Q: What does r2SCAN+rVV10 give for SrScAs [I4/mmm, #139]?
A: The magnetization M is 0.27 μ_B/atom.